First-principles data

r²SCAN+U gives RbFe2O4 [C2/m] an E_form of -1.5 eV/atom.
r²SCAN+rVV10 gives GeMn₂Rh₃ [Immm, orthorhombic] an E_form of -0.6 eV/atom.
r²SCAN+U gives FeNbO₆Ti [Pna2₁, orthorhombic] an E_form of -2.7 eV/atom.
r2SCAN meta-GGA gives MoSbZr [Pnma, orthorhombic] an E_form of -0.4 eV/atom.
r2SCAN meta-GGA gives AuBNa₂O₄ [P4₂/m, tetragonal] an E_form of -1.6 eV/atom.
r²SCAN+rVV10 gives S₄Sr₃Zn [R3m, rhombohedral] an E_form of -2.0 eV/atom.
r²SCAN+rVV10 gives F₄PbSr [P4/mmm, tetragonal] an E_form of -3.4 eV/atom.
r²SCAN+U+rVV10 predicts that CrF₆Mn [P-1, triclinic] has an E_form of -2.9 eV/atom.
r²SCAN+rVV10 predicts that AuRbS [Cmcm, orthorhombic] has an E_form of -0.9 eV/atom.
DFT (PBE) gives GdInPt₄ [F-43m, cubic] an E_form of -0.8 eV/atom.
r2SCAN meta-GGA predicts that KCuAgAs4 [F222] has an E_form of -0.2 eV/atom.
r²SCAN+U+rVV10 gives Br₅Mn₄N [P-3m1, trigonal] an E_form of -1.0 eV/atom.
DFT (PBE) gives Cr₂O₅P [I4₁/amd, tetragonal] an E_form of -1.9 eV/atom.
r²SCAN+rVV10 predicts that Tl2PbCdSe4 [P3m1] has an E_form of -0.4 eV/atom.
r2SCAN meta-GGA predicts that Ti3SnB4 [Pmmm] has an E_form of -0.7 eV/atom.
r2SCAN meta-GGA predicts that NaPt3O6 [Cmmm] has an E_form of -0.9 eV/atom.
r2SCAN meta-GGA gives FeGaGe₂Mn [P3m1, trigonal] an E_form of 0.0 eV/atom.
r2SCAN meta-GGA predicts that BCaHOs [P4/nmm, tetragonal] has an E_form of -0.4 eV/atom.
DFT (PBE) predicts that B₂BeC₂ [I-42d, tetragonal] has an E_form of 0.0 eV/atom.
r2SCAN meta-GGA predicts that C₉K [R-3m, rhombohedral] has an E_form of 0.0 eV/atom.
DFT (PBEsol) predicts that AsGeNaO₅ [C2/c, monoclinic] has an E_form of -1.6 eV/atom.
r²SCAN+rVV10 gives ThS2 [P63mc] an E_form of -2.1 eV/atom. Experimentally, ThS2 (orthorhombic, Pnma) has a formation enthalpy of -627 kJ/mol.
DFT (PBE) gives CsFeO₄Se [C2, monoclinic] an E_form of -1.2 eV/atom.
r²SCAN+rVV10 predicts that I₆Li₂Pd [P-31m, trigonal] has an E_form of -0.7 eV/atom.
r²SCAN+U+rVV10 gives Mn₃O₈Pb₂ [C2/m, monoclinic] an E_form of -1.7 eV/atom.
r²SCAN+U gives Zn3Cr3O8 [R-3m] an E_form of -2.0 eV/atom.
r2SCAN meta-GGA predicts that H₁₂Na₄Ta₅W₄ [I4/mmm, tetragonal] has an E_form of -0.2 eV/atom.
DFT (PBE) gives Fe2Ga [P63/mmc] an E_form of -0.1 eV/atom.
DFT (PBE) predicts that Bi₂CaK₂Sr [P-4m2, tetragonal] has an E_form of -0.7 eV/atom.
r2SCAN meta-GGA gives Mg₂NiSn [F-43m, cubic] an E_form of 0.0 eV/atom.
r2SCAN meta-GGA gives B₂Be₂Y [I4/mmm, tetragonal] an E_form of -0.4 eV/atom.
r²SCAN+U predicts that FeNbO₈V₂ [P2, monoclinic] has an E_form of -2.4 eV/atom.